DFT results

| compound | system | theory | remark | result |
|---|---|---|---|---|
| free-standing (001) slab of antipolar orthorhombic (Pbca) ZrO2 with 6 cation layers | indexed with a = 10.1 Å, b = 5.3 Å, c = 5.1 Å, coverage of 5 H2O per 53 Å² on each surface | r²SCAN+rVV10 | not checked against measurements; some molecules are loosely bound and turn easily; sensitive to the arrangement of H | mean bond length in cation layer 1 (counted from the face with the higher vacuum level) 2.147 Å; mean bond length in cation layer 2 (counted from the face with the higher vacuum level) 2.150 Å; mean bond length in cation layer 3 (counted from the face with the higher vacuum level) 2.150 Å; mean bond length in cation layer 4 (counted from the face with the higher vacuum level) 2.151 Å; mean bond length in cation layer 5 (counted from the face with the higher vacuum level) 2.151 Å; mean bond length in cation layer 6 (counted from the face with the higher vacuum level) 2.144 Å |
| free-standing (-101) slab of monoclinic (P21/c) HfO2 with 8 cation layers | ε∥ = +1.5% (biaxial), no surface passivation | r²SCAN+rVV10 | not checked against measurements | mean bond length in cation layer 1 (counted from the surface, mean of both faces) 2.034 Å; mean bond length in cation layer 2 (counted from the surface, mean of both faces) 2.132 Å; mean bond length in cation layer 3 (counted from the surface, mean of both faces) 2.160 Å; mean bond length in cation layer 4 (counted from the surface, mean of both faces) 2.133 Å |